DFT results

Compound & Case & Method & Remark & Result \\
\hline
bare Ru(0001) & reaction [C2H3N3]* + Ru(tmm)(CO)3 → [C2H3N3]Ru(tmm)(CO)2* + CO (Ru(tmm)(CO)3 = tricarbonyl(trimethylenemethane)ruthenium) at a full inhibitor layer of 1,2,4-triazole (bound by triazole → C2H3N3*; 3.8 per nm²), less one molecule per cell,, 1.57 nm² cell, gas at 10 Pa & transition-state theory on rev-vdW-DF2//r2SCAN+rVV10 & not checked against measurements; from a constrained structure, not a true saddle; other bonds change too; the rate leaves out the wait in a deeper state, so may be far too fast; the top may be a constrained point on the way into the layer; with estimated vibrations & common logarithm of the net per-site reaction rate in s⁻¹ at 150 °C, competition from other reactions ignored 1.8; common logarithm of the net per-site reaction rate in s⁻¹ at 250 °C, competition from other reactions ignored 1.3; common logarithm of the net per-site reaction rate in s⁻¹ at 350 °C, competition from other reactions ignored 1.0 \\
amorphous Al$_{2}$O$_{3}$ with 7.2 OH per 100 Å² of surface & reaction O-H* + Ru(tmm)(CO)3 → O-Ru(CO)3(tmm·H)* (Ru(tmm)(CO)3 = tricarbonyl(trimethylenemethane)ruthenium) at a full inhibitor layer of acetic acid (bound by AcOH + OH* → C2H3O2* + H2O; 5.4 per nm²), less one molecule per cell,, in-plane cell area 1.11 nm², pressure of the gas 10 Pa & transition-state theory on HSE06-D3(BJ)//r2SCAN+rVV10 & not checked against measurements; one patch of a glass that a learned potential made; the product can fall back, so it assumes a further step that takes 1 s; the reference layer relaxed to a lower form; the slab has a lower form; with estimated vibrations & common logarithm of the net per-site reaction rate in s⁻¹ at 150 °C, competition from other reactions ignored -26.8; common logarithm of the net per-site reaction rate in s⁻¹ at 250 °C, competition from other reactions ignored -24.4; common logarithm of the net per-site reaction rate in s⁻¹ at 350 °C, competition from other reactions ignored -22.7 \\
a-Si$_{3}$N$_{4}$ surface bearing 4.3 NH$_{2}$ groups and 4.3 NH groups per nm² & reaction [CH3O3S]* + HfCl4 → Cl* + [CH3O3S]HfCl3 at a full inhibitor layer of methanesulfonic acid (bound by MeSO3H + NH2* → CH3SO3* + NH3; 3.4 per nm²), in-plane cell area 1.16 nm², pressure of the gas 10 Pa & transition-state theory on HSE06-D3(BJ)//r2SCAN+rVV10 & not checked against measurements; from a constrained structure, not a true saddle; its edge-sharing tetrahedra may be unusually reactive; one patch of a glass that a learned potential made; the slab has a lower form; with estimated vibrations & common logarithm of the net per-site reaction rate in s⁻¹ at 150 °C, competition from other reactions ignored -10.0; common logarithm of the net per-site reaction rate in s⁻¹ at 250 °C, competition from other reactions ignored -5.6; common logarithm of the net per-site reaction rate in s⁻¹ at 350 °C, competition from other reactions ignored -3.8 \\
methylated amorphous SiO2 (a model of SiOCH), with 2.8 Si-CH3 and 1.4 OH per nm², carrying the product of O-H* + Ru(dmbd)(CO)3 → O-Ru(CO)3(dmbd·H)* & reaction Ru(CO)3(dmbd·H)* + H2 → RuH(CO)3(dmbd·H)* + H* (with that H on an atom that held the fragment), 1.45 nm² cell, gas at 10 Pa & transition-state theory on r2SCAN+rVV10 & not checked against measurements; one patch of a glass that a learned potential made; the product can fall back, so it assumes a further step that takes 1 s; the slab may have a lower form; with estimated vibrations & common logarithm of the net per-site reaction rate in s⁻¹ at 150 °C, competition from other reactions ignored -15.8; common logarithm of the net per-site reaction rate in s⁻¹ at 250 °C, competition from other reactions ignored -14.7; common logarithm of the net per-site reaction rate in s⁻¹ at 350 °C, competition from other reactions ignored -14.0; common logarithm of the net per-site reaction rate in s⁻¹ at 450 °C, competition from other reactions ignored -13.5 \\
amorphous HfO2 with 6.7 OH per nm² & reaction HfCp(NMe2)3 → HfCp(NMe2)3* (between the inhibitors; HfCp(NMe2)3 = (cyclopentadienyl)tris(dimethylamido)hafnium) at a full inhibitor layer of 1,3-dimethylimidazol-2-ylidene (bound by IMe + H* → C5H9N2*; 0.8 per nm²), 1.19 nm² cell, gas at 10 Pa & transition-state theory on HSE06-D3(BJ)//r2SCAN+rVV10 & not checked against measurements; from a constrained structure, not a true saddle; one patch of a glass that a learned potential made; the product can fall back, so it assumes a further step that takes 1 s; the top may be a constrained point on the way into the layer; with estimated vibrations & common logarithm of the net per-site reaction rate in s⁻¹ at 150 °C, competition from other reactions ignored 1.7; common logarithm of the net per-site reaction rate in s⁻¹ at 250 °C, competition from other reactions ignored -2.5; common logarithm of the net per-site reaction rate in s⁻¹ at 350 °C, competition from other reactions ignored -5.3 \\
Cu native-oxide surrogate, Cu$_{2}$O(100) with 5.6 bridging OH per square nanometer & reaction C4H12NOSi* + H2O → C4H13NOSi + OH* at a full inhibitor layer of bis(dimethylamino)dimethylsilane (bound by SiMe2(NMe2)2 + H* → SiC4H12N* + C2H7N; 1.4 per nm²), in-plane cell area 1.43 nm², pressure of the gas 10 Pa & transition-state theory on r2SCAN+rVV10 & this method missed its lab check on layers' densities and losses; the saddle may be that of another motion & common logarithm of the net per-site reaction rate in s⁻¹ at 150 °C, competition from other reactions ignored -8.4; common logarithm of the net per-site reaction rate in s⁻¹ at 250 °C, competition from other reactions ignored -6.4; common logarithm of the net per-site reaction rate in s⁻¹ at 350 °C, competition from other reactions ignored -5.1; common logarithm of the net per-site reaction rate in s⁻¹ at 450 °C, competition from other reactions ignored -4.1 \\
clean W(110) & reaction HfCp(NMe2)3 → Hf(C5H5)(NMe2)2* + NMe2* (HfCp(NMe2)3 = (cyclopentadienyl)tris(dimethylamido)hafnium) at a full inhibitor layer of ethanethiol (bound by EtSH → C2H5S* + ½ H2; 6.1 per nm²), less one molecule per cell,, in-plane cell area 1.48 nm², pressure of the gas 10 Pa & transition-state theory on rev-vdW-DF2//r2SCAN+rVV10 & not checked against measurements; from a constrained structure, not a true saddle; the final products' energy is unknown; the inhibitors move aside, over an unknown barrier; with estimated vibrations & common logarithm of the net per-site reaction rate in s⁻¹ at 150 °C, competition from other reactions ignored -43.2; common logarithm of the net per-site reaction rate in s⁻¹ at 250 °C, competition from other reactions ignored -36.3; common logarithm of the net per-site reaction rate in s⁻¹ at 350 °C, competition from other reactions ignored -31.6 \\
clean Cu(111) & reaction Ru(EtCp)2 → C14H17Ru* + H* (by C-H scission; Ru(EtCp)2 = bis(ethylcyclopentadienyl)ruthenium) at a full inhibitor layer of pyridine (bound by pyridine → C5H4N* + ½ H2; 4.7 per nm²), in-plane cell area 1.48 nm², pressure of the gas 10 Pa & transition-state theory on r2SCAN+rVV10 & not checked against measurements; assumes that the H is carried off; the inhibitors move aside, over an unknown barrier; with estimated vibrations & common logarithm of the net per-site reaction rate in s⁻¹ at 150 °C, competition from other reactions ignored -22.1; common logarithm of the net per-site reaction rate in s⁻¹ at 250 °C, competition from other reactions ignored -18.0; common logarithm of the net per-site reaction rate in s⁻¹ at 350 °C, competition from other reactions ignored -15.2 \\
amorphous MoO$_{3}$ with 4.1 OH/nm² (model of the native oxide on Mo) & reaction O-H* + MoO2Cl2 → O-MoO2Cl* + HCl at a full inhibitor layer of butylphosphonic acid (bound by BuPO3H2 + OH* → PC4H10O3* + H2O; 3.4 per nm²), less one molecule per cell,, in-plane cell area 1.46 nm², pressure of the gas 10 Pa & transition-state theory on optB88-vdW//r2SCAN+rVV10 & not checked against measurements; from a constrained structure, not a true saddle; one patch of a glass that a learned potential made; the products lie above the transition state; the reference layer relaxed to a lower form; with estimated vibrations & common logarithm of the net per-site reaction rate in s⁻¹ at 250 °C, competition from other reactions ignored 1.0; common logarithm of the net per-site reaction rate in s⁻¹ at 400 °C, competition from other reactions ignored 0.5; common logarithm of the net per-site reaction rate in s⁻¹ at 550 °C, competition from other reactions ignored 0.3 \\
amorphous TiO$_{2}$ with 4.1 OH per 100 Å² of surface & reaction MoO2Cl2 → MoO2Cl* + Cl*, in-plane cell area 1.46 nm², pressure of the gas 10 Pa & transition-state theory on ωB97M-V//r2SCAN+rVV10 & r2SCAN+rVV10 missed its lab check on sticking probabilities; one patch of a glass that a learned potential made; the product can fall back, so it assumes a further step that takes 1 s; with estimated vibrations & common logarithm of the net per-site reaction rate in s⁻¹ at 150 °C, competition from other reactions ignored -1.8; common logarithm of the net per-site reaction rate in s⁻¹ at 250 °C, competition from other reactions ignored -3.9; common logarithm of the net per-site reaction rate in s⁻¹ at 350 °C, competition from other reactions ignored -5.5; common logarithm of the net per-site reaction rate in s⁻¹ at 450 °C, competition from other reactions ignored -6.7 \\
bare TiN(100) & reaction MoO2Cl2 → MoO2Cl* + Cl* at a full inhibitor layer of HCOOH (bound by HCOOH → CHO2* + ½ H2; 5.6 per nm²), 1.78 nm² cell, gas at 10 Pa & transition-state theory on rev-vdW-DF2//r2SCAN+rVV10 & not checked against measurements; from a constrained structure, not a true saddle; other bonds change too; the inhibitors move aside, over an unknown barrier; the product can fall back, so it assumes a further step that takes 1 s; with estimated vibrations & common logarithm of the net per-site reaction rate in s⁻¹ at 250 °C, competition from other reactions ignored -17.4; common logarithm of the net per-site reaction rate in s⁻¹ at 400 °C, competition from other reactions ignored -15.9; common logarithm of the net per-site reaction rate in s⁻¹ at 550 °C, competition from other reactions ignored -15.6 \\
hydroxylated monoclinic ZrO2(-111), with 4.5 bridging OH per nm² & reaction [C5H13O2Si]* + Ru(tmm)(CO)3 → [C5H13O2Si]Ru(tmm)(CO)2* + CO (Ru(tmm)(CO)3 = tricarbonyl(trimethylenemethane)ruthenium) at a full inhibitor layer of trimethoxy(propyl)silane (bound by Si(nPr)(OMe)3 + H* → SiC5H13O2* + CH4O; 2.3 per nm²), less one molecule per cell,, 1.33 nm² cell, gas at 10 Pa & transition-state theory on ωB97M-V//r2SCAN+rVV10 & not checked against measurements; from a constrained structure, not a true saddle; the final products' energy is unknown; with estimated vibrations & common logarithm of the net per-site reaction rate in s⁻¹ at 150 °C, competition from other reactions ignored -28.9; common logarithm of the net per-site reaction rate in s⁻¹ at 250 °C, competition from other reactions ignored -22.4; common logarithm of the net per-site reaction rate in s⁻¹ at 350 °C, competition from other reactions ignored -18.7 \\
disordered RuO$_{2}$ adlayer on Ru(0001) with surface OH coverage of 3.8 per nm² (model of native RuOx on Ru) & reaction WF6 → WF5* + F* (with further changes of bonds), in-plane cell area 1.57 nm², pressure of the gas 10 Pa & transition-state theory on r2SCAN+rVV10 & this method missed its lab check on sticking probabilities; includes a rearrangement of the surface; one patch of a glass that a learned potential made; other bonds change too; the product can fall back, so it assumes a further step that takes 1 s & common logarithm of the net per-site reaction rate in s⁻¹ at 150 °C, competition from other reactions ignored 4.0; common logarithm of the net per-site reaction rate in s⁻¹ at 250 °C, competition from other reactions ignored 2.5; common logarithm of the net per-site reaction rate in s⁻¹ at 350 °C, competition from other reactions ignored 0.3; common logarithm of the net per-site reaction rate in s⁻¹ at 450 °C, competition from other reactions ignored -1.4 \\
amorphous Ta$_{2}$O$_{5}$ with 4.7 OH per 100 Å² of surface & reaction O-[C4H12NSi]* + Ru(EtCp)2 → O-Ru(EtCp)* + [C4H12NSi]EtCp (Ru(EtCp)2 = bis(ethylcyclopentadienyl)ruthenium) at a full inhibitor layer of bis(dimethylamino)dimethylsilane (bound by SiMe2(NMe2)2 + H* → SiC4H12N* + C2H7N; 3.1 per nm²), in-plane cell area 1.27 nm², pressure of the gas 10 Pa & transition-state theory on r2SCAN+rVV10 & not checked against measurements; from a constrained structure, not a true saddle; one patch of a glass that a learned potential made; the final products' energy is unknown; the slab has a lower form; with estimated vibrations & common logarithm of the net per-site reaction rate in s⁻¹ at 150 °C, competition from other reactions ignored -64.6; common logarithm of the net per-site reaction rate in s⁻¹ at 250 °C, competition from other reactions ignored -52.7; common logarithm of the net per-site reaction rate in s⁻¹ at 350 °C, competition from other reactions ignored -44.6 \\
clean Pt(111) & reaction Ru(tmm)(CO)3 → C7H5O3Ru* + H* (by C-H scission; Ru(tmm)(CO)3 = tricarbonyl(trimethylenemethane)ruthenium) at a full inhibitor layer of butanethiol (bound by BuSH → C4H9S* + ½ H2; 5.4 per nm²), in-plane cell area 1.67 nm², pressure of the gas 10 Pa & transition-state theory on optB88-vdW//r2SCAN+rVV10 & not checked against measurements; a surface atom is drawn up, over an unknown barrier; from a constrained structure, not a true saddle; the final products' energy is unknown; with estimated vibrations & common logarithm of the net per-site reaction rate in s⁻¹ at 150 °C, competition from other reactions ignored -47.0; common logarithm of the net per-site reaction rate in s⁻¹ at 250 °C, competition from other reactions ignored -38.4; common logarithm of the net per-site reaction rate in s⁻¹ at 350 °C, competition from other reactions ignored -32.5 \\
Si(100)-2×1:H, with a single H on every dimer atom & reaction Hacac → C5H8O2* (in which the surface's Si-Si bond parts; Hacac = acetylacetone (enol)), in-plane cell area 1.18 nm², pressure of the gas 10 Pa & transition-state theory on r2SCAN+rVV10 & this method missed its lab check on sticking probabilities; the product can fall back, so it assumes a further step that takes 1 s; with estimated vibrations & common logarithm of the net per-site reaction rate in s⁻¹ at 150 °C, competition from other reactions ignored -14.5; common logarithm of the net per-site reaction rate in s⁻¹ at 250 °C, competition from other reactions ignored -11.9; common logarithm of the net per-site reaction rate in s⁻¹ at 350 °C, competition from other reactions ignored -10.2; common logarithm of the net per-site reaction rate in s⁻¹ at 450 °C, competition from other reactions ignored -9.5 \\